DFT results

Sn<sub>4</sub>BiTe<sub>5</sub>(110) surface (I4/m, #87), 14.1 Å thick layer | LDA | vacuum work function 3.98 eV
Zr<sub>2</sub>Zn<sub>3</sub>(100) surface (P4/mbm, #127), 12.9 Å thick layer | HSE06 | density of states within about 0.2 eV of the Fermi energy 0.354 states/eV per atom
SrCaGaSi (Amm2, #38), tantalum on the calcium site (TaCa), 1 in every 7 substituted | r²SCAN | substitution energy E<sub>sub</sub> 2.90 eV
NdTeCl (P4/nmm, #129) | PBEsol | net magnetization 1.02 μB/atom